Simulation summary

We ran rev-vdW-DF2 on r²SCAN+rVV10 geometries on a single N2 molecule on suspended graphene with a one-ring hexavacancy whose 6 edge carbons are substituted by nitrogen (remark: r2SCAN+rVV10 missed its lab check on the few such cases measured) and found that its adsorption energy (in its physisorption well on the way in, negative if bound) is -0.170 eV and its adsorption energy (in its physisorption well on the way out, negative if bound) is -0.085 eV.
When the gas-phase reaction AlH2(NH2) → AlH2 + NH2 is calculated with a collision-limit estimate on r²SCAN-D4//PBE0-D3(BJ) (remark: not checked against measurements), the upper limit of log10 k∞ (k∞ in s⁻¹) at 200 °C is -29.8, the upper limit of log10 k∞ (k∞ in s⁻¹) at 300 °C is -21.4 and the upper limit of log10 k∞ (k∞ in s⁻¹) at 400 °C is -15.6.
When MoO2Cl2(ads) on Si-precovered Mo(110) with an Si areal density of 16.9 × 10^14 cm⁻² (supercell area of 1.12 nm²) is calculated with optB88-vdW//rev-vdW-DF2 (remark: the same calculation in rev-vdW-DF2 missed its lab check on clean surfaces; the surface itself rearranges; the layer rearranges into a higher form than its reference, and a lower one may exist; a ligand has nearly left the adsorbed molecule; it may split as it lands), the adsorption energy difference from the bare surface (positive if weaker) is 3.00 eV.
We ran transition-state theory on rev-vdW-DF2//r²SCAN+rVV10 on Mo(CO)6 adsorbed on bare C54-phase TiSi2(001) (surface cell area 1.57 nm², p = 10 Pa) (remark: not checked against measurements; includes a rearrangement of the surface; the adsorbed molecule has a nearly broken bond; the slab has a lower form) and found that its log10 of the equilibrium fractional coverage by the intact molecule at 250 °C, ignoring reactions is 0.0.
We ran r²SCAN on an O atom (bonded to 1 Ga and 2 Zn; 3.92 Å from the defect) at an O vacancy holding one H (charge -1; as H on metal; the missing O was bonded to 2 In and 1 Zn; nearest metals In at 1.9 Å, Zn at 2.2 Å, In at 2.2 Å, Ga at 3.3 Å and Ga at 3.6 Å) in amorphous InGaZnO4 (remark: such values missed their lab check; a learned potential made the glass; it may ionize in a larger cell; metals trap two of the electrons, and in HSE06 such forms are almost never as stable as charge +1; includes a lasting rearrangement of the glass) and found that its C_Q(¹⁷O) is 4.72 MHz and its EFG asymmetry parameter η is 0.30.
When Bi4I (C2/m) (r2SCAN structure, axes b < c < a) is calculated with LAK (remark: without dispersion, so weakly bound layers or chains may lie too far apart), the Fermi velocity averaged over the Fermi surface is 4.64 ×10⁵ m/s.
We ran HSE06-D3(BJ)//r²SCAN+rVV10 on the etch step (*Si)3SiH + HF(g) + H2O(g) → (*Si)2SiHF + *SiH + H2O(g) (HF breaking the Si-Si back bond, with H2O as the proton's relay) on Si(111) with one H on each top Si atom (1.15 nm² supercell) (remark: not checked against measurements) and found that its total co-adsorption energy of the two molecules in the initial state, negative for binding is -0.63 eV, its energy change of reaction, separated reactants to products after desorption is -0.13 eV, its energy change from the separated reactants to the products as adsorbed, desorption not included is -0.33 eV and its desorption energy (E_des) of the gas-phase product is 0.20 eV.
We ran PBE0-D3(BJ)//ωB97X-D3(BJ) on the gas-phase dissociative electron attachment e⁻ + Zr(MeCp)2Me → Zr(MeCp)Me + MeCp⁻ (remark: not checked against measurements) and found that its thermochemical threshold at 0 K is 3.01 eV.
When the substitution step from [Sb(OH)6]⁻ to [Sb(HO2)(OH)5]⁻ in water (H2O2 consumed, H2O released) (ligand, in any protonation state: peroxide) is calculated with ωB97M-V/SMD//B3LYP-D4 with no outer waters (remark: not checked against measurements, and ωB97M-V/SMD's mean absolute error on binding constants is 8.1 log units), the log K at 25 °C is -0.3 and the standard reaction Gibbs energy at 25 °C is 1.6 kJ/mol.
When sodium in an interstitial position in indium aluminum arsenide In3AlAs4 (P-43m) (alloy with ordered site occupancies) is calculated with r²SCAN+rVV10 with HSE06 band edges (remark: a lower state may be missing), the maximum stable charge state, q_max is 1 e and the lower limit of the stable charge states is 0.00 e.
We ran rev-vdW-DF2 on an ordered monolayer of the thiol C11H25NS (R-SH → RS* + H*, R = 11-aminoundecyl, H* on a surface anion) on adsorbate-free monoclinic HfO2(-111) surface (molecular coverage 2.29 nm⁻², 1 per periodic cell) (remark: this kind of calculation missed its lab check) and found that its film thickness from the topmost atom of the uncoated substrate to the topmost atom of the monolayer, ignoring hydrogen is 7.1 Å.
We ran r²SCAN+rVV10 on H2S adsorbed on bare Al(111) (coverage 0.91 per nm², intact) and found that its surface deformation energy is 0.02 eV, its E_def(adsorbate) is 0.00 eV, its interaction energy of the deformed adsorbate and surface is -0.31 eV, its nonlocal dispersion component of E_ads is -0.13 eV, its ZPE change on adsorption is 0.05 eV and its maximum harmonic frequency of the adsorbate is 2639 cm⁻¹.